We ran MS-PBEl on a neutral As vacancy (site 1 of 2) in GaAl2N2As (space group P1) (24-atom cell) and found that its density of states within about 0.4 eV of the Fermi level is 0.119 states/eV per atom.
When a neutral Se vacancy in 2H-NbSe2 (space group P63/mmc) (24-atom cell) is calculated with DFT-LDA, the density of states within about 0.4 eV of the Fermi level is 0.564 states/eV per atom.
We ran AM05 on ScCuZnAl (space group F-43m) and found that its density of states within about 0.4 eV of the Fermi level is 0.296 states/eV per atom.
We ran HSE06 hybrid DFT on Rh6CrReAs8 (space group Cm) and found that its density of states within about 0.4 eV of the Fermi level is 0.272 states/eV per atom, its spin polarisation near the Fermi level is -20.22 % and its largest spin moment on one atom is 2.809 μB.
We ran DFT (PBEsol) on a neutral Sr vacancy (8-fold site) in Sr5Ga2Sn (space group Fmmm) (32-atom cell) and found that its density of states within about 0.4 eV of the Fermi level is 0.782 states/eV per atom.
We ran r2SCAN+SOC on a neutral Pt interstitial in IrPtGe (space group F-43m) (24-atom cell) and found that its density of states within about 0.4 eV of the Fermi level is 0.341 states/eV per atom.
We ran HSE06 hybrid DFT on Pt2Ni3 (space group Pm) and found that its density of states within about 0.4 eV of the Fermi level is 0.300 states/eV per atom, its spin polarisation near the Fermi level is -23.10 % and its largest spin moment on one atom is 1.280 μB.
When Pd6InSb (space group P4/mmm) is calculated with r2SCAN meta-GGA, the density of states within about 0.4 eV of the Fermi level is 0.406 states/eV per atom.